| formula | symmetry | functional | G0W0 correction to the HSE06 band gap [eV] |
|---|---|---|---|
| CaWO4 | P2/c | derived from G0W0@HSE06 | 1.03 |
| Cs2AgAlF6 | R-3m, no. 166 | derived from G0W0@HSE06 | 2.32 |
| HgBeTe2 | I-42d, no. 122 | derived from G0W0@HSE06 | 0.31 |
| Cd5OS4 | I-4m2, no. 119 | derived from G0W0@HSE06 | 0.50 |
| Ga4SnS7 | Pmn21, no. 31 | derived from G0W0@HSE06 | 0.71 |
| BaMo2O6(SeO3) | P21, no. 4 | derived from G0W0@HSE06 | 1.18 |
| GaNb3O9 | C2/c, no. 15 | derived from G0W0@HSE06 | 1.19 |
| La3SbN2 | Pmmn, no. 59 | derived from G0W0@HSE06 | 0.15 |
| Sr4CoNbO8 | Cmmm, no. 65 | derived from G0W0@HSE06 | 0.40 |
| BaIn2Sb4 | Pnma, no. 62 | derived from G0W0@HSE06 | 0.05 |
| Ca5Al2Sb6 | Pbam | derived from G0W0@HSE06 | 0.28 |
| Sn5S6 | C2/m | derived from G0W0@HSE06 | 0.35 |
| chalcopyrite CuGaSe2 | I-42d, no. 122 | derived from G0W0@HSE06 | -0.06 |
| ordered In0.75Ga0.25P | P-43m, no. 215 | derived from G0W0@HSE06 | 0.18 |
| Y2Si3O9 | P63/mcm, no. 193 | derived from G0W0@HSE06 | 1.66 |
| Ba3PbCl8 | Pm, no. 6 | derived from G0W0@HSE06 | 1.49 |